Compound  Symmetry  Functional  Remark  Excess enthalpy over a mechanical mixture of Cmc21 Fr2Se3 and Cmc21 Fr2S3 [meV/atom]
Fr4SeS5  Cm  LDA+SOC  doubtful: it includes the strain energy of another functional's geometry  -0.035
Fr2Se2S  Cmc21  r2SCAN+D3(BJ)-ATM+SOC  doubtful: the cell and its end members may not have kept one structure  29.06